## second transition state in the aqueous oxidation of the Si-Si bond of Si(SiH3)F2-SiH3 (a cluster model of silicon) by H2O2 with H3O⁺, 3 further explicit waters, etchant at 1 mol/L, its parts already together, multistep oxidation; at this point: Si-O forms, Si-Si breaks, O-O breaks and H transfer
B3LYP-D4/C-PCM results
Si-Si distance (bond to the leaving group): 2.450 Å
magnitude of the imaginary frequency: 325 cm-1

## the first transition state in the aqueous cleavage of the Si-Si bond of SiH2(OH)-Si(SiH3)2GeH3 (a cluster model of SiGe) by OH⁻, 3 further explicit waters, etchant at 1 mol/L, associative path; at this point: Si-O forms
B3LYP-D4/C-PCM results
Si-Si distance (bond to the leaving group): 2.345 Å
magnitude of the imaginary frequency: 128 cm-1
Si-O distance (forming bond): 2.449 Å
angle between the forming bond and the bond to the leaving group: 82 degrees

## the third transition state in the aqueous cleavage of the Si-Si bond of SiH2(OH)-SiH2BH3⁻ (a cluster model of boron-doped silicon) by OH⁻, 3 further explicit waters, etchant at 1 mol/L, associative path; at this point: H transfer
B3LYP-D4/C-PCM results
remark: continuum solvation is poor at so high a charge
Si-Si distance (bond to the leaving group): 3.821 Å
magnitude of the imaginary frequency: 1054 cm-1

## the intermediate in the aqueous oxidation of the Si-Si bond of SiH(OH)-SiH2 in the ring SiH(OH)(SiH2)4 (a cluster model of amorphous silicon) by HO2⁻, 3 further explicit waters, etchant at 1 mol/L, multistep oxidation; at this point: adduct
B3LYP-D4/C-PCM results
Si-Si distance (bond to the leaving group): 2.353 Å

## intermediate in the aqueous cleavage of the Si-Si bond of Si(OSiH3)(SiH3)2-SiH3 (a cluster model of silicon under its native oxide) by HF, 3 further explicit waters, etchant at 1 mol/L, associative path; at this point: adduct
B3LYP-D4/C-PCM results
Si-Si distance (bond to the leaving group): 2.349 Å
Si-F distance (new bond): 1.843 Å
angle between the new bond and the bond to the leaving group: 86 degrees

## second intermediate in the aqueous cleavage of the Si-Si bond of Si(OH)-Si across the dimer of a nine-atom cage cut from Si(100) and capped with H (a cluster model of silicon) by HF2⁻, 3 further explicit waters, etchant at 1 mol/L, associative path; at this point: with the bond broken and a new group on the center
B3LYP-D4/C-PCM results
Si-Si distance (bond to the leaving group): 4.048 Å
Si-F distance (new bond): 1.639 Å
angle between the new bond and the bond to the leaving group: 153 degrees

## the second intermediate in the aqueous cleavage of the Si-Si bond of SiF2-Si on an edge of a ten-atom cage cut from silicon and capped with H, as on a (100) face (a cluster model of silicon) by HF2⁻, 3 further explicit waters, etchant at 1 mol/L, associative path; at this point: with the bond broken and a new group on the center
B3LYP-D4/C-PCM results
Si-Si distance (bond to the leaving group): 3.754 Å

## intermediate in the aqueous cleavage of the Si-Si bond of Si(OH)3-SiH3 (a cluster model of silicon) by H3PO4, 3 further explicit waters, etchant at 1 mol/L, associative path; at this point: adduct
B3LYP-D4/C-PCM results
Si-Si distance (bond to the leaving group): 2.347 Å

## third transition state in the aqueous cleavage of the Si-Si bond of Si(OH)3-SiH3 (a cluster model of silicon) by OH⁻, 1 further explicit water, etchant at 1 mol/L, associative path; at this point: H transfer
B3LYP-D4/C-PCM results
Si-Si distance (bond to the leaving group): 4.064 Å
magnitude of the imaginary frequency: 1166 cm-1

## third transition state in the aqueous cleavage of the Si-Si bond of SiH(SiH3)(OH)-SiH3 (a cluster model of silicon) by F⁻, 3 further explicit waters, etchant at 1 mol/L, associative path; at this point: H transfer
B3LYP-D4/C-PCM results
Si-Si distance (bond to the leaving group): 4.029 Å
magnitude of the imaginary frequency: 829 cm-1

## first transition state in the aqueous cleavage of the Si-Si bond of SiH2(OH)-SiH3 (a cluster model of silicon) by F⁻, 3 further explicit waters, etchant at 1 mol/L, associative path; at this point: Si-F forms
B3LYP-D4/C-PCM results
Si-Si distance (bond to the leaving group): 2.343 Å
magnitude of the imaginary frequency: 119 cm-1
Si-F distance (forming bond): 2.256 Å
angle between the forming bond and the bond to the leaving group: 77 degrees

## reactant-complex minimum on the gas-phase potential energy surface for the oxidative addition Mo(CO)5 + Si2H6 → Mo(SiH3)2(CO)5, multiplicity = 1
ωB97X-D3(BJ) results
Si-Si distance (bond that the reaction breaks): 2.32 Å
Si-Si Mayer bond order (bond that the reaction breaks): 0.93
Mo-Si distance (shorter bond that the reaction forms): 2.77 Å
Mo-Si Mayer bond order (shorter bond that the reaction forms): 0.39
Mo-Si distance (longer bond that the reaction forms): 3.99 Å
Mo-Si Mayer bond order (longer bond that the reaction forms): 0.00

## first transition state in the aqueous oxidation of the Si-Si bond of SiH2(OH)-SiH2PH2 (a cluster model of phosphorus-doped silicon) by peracetic acid, 3 further explicit waters, etchant at 1 mol/L, multistep oxidation; at this point: Si-O forms and 2 H transfers
B3LYP-D4/C-PCM results
Si-Si distance (bond to the leaving group): 2.352 Å
magnitude of the imaginary frequency: 444 cm-1
Si-O distance (forming bond): 2.113 Å
angle between the forming bond and the bond to the leaving group: 88 degrees

## the intermediate in the aqueous oxidation of the Si-Si bond of SiH2-SiH2 in the ring SiH2(SiH2)5 (a cluster model of amorphous silicon) by HO2⁻, 3 further explicit waters, etchant at 1 mol/L, multistep oxidation; at this point: adduct
B3LYP-D4/C-PCM results
Si-Si distance (bond to the leaving group): 2.366 Å
Si-O distance (new bond): 1.871 Å
angle between the new bond and the bond to the leaving group: 86 degrees

## the first intermediate in the aqueous cleavage of the Si-Si bond of SiH(OH)-Si on an edge of a ten-atom cage cut from silicon and capped with H, as on a (100) face (a cluster model of silicon) by OH⁻, 3 further explicit waters, etchant at 1 mol/L, associative path; at this point: adduct
B3LYP-D4/C-PCM results
Si-Si distance (bond to the leaving group): 2.546 Å

## the second transition state in the aqueous cleavage of the Si-Si bond of SiH2-SiH2 in the ring SiH2(SiH2)3 (a cluster model of amorphous silicon) by OH⁻, 3 further explicit waters, etchant at 1 mol/L, direct path with no adduct; at this point: H transfer
B3LYP-D4/C-PCM results
Si-Si distance (bond to the leaving group): 3.915 Å
magnitude of the imaginary frequency: 1116 cm-1